First-principles data

- brucite MgH2O2 in P-3m1, sheet, 5 layers: PBEsol+D3 (remark: doubtful) electron band mass 0.61 m₀
- WCrN2(1 1 0) surface in I4mm, 7.8 Å slab: SevenNet-l3i5 (machine-learned potential) surface energy 1.7 J m⁻²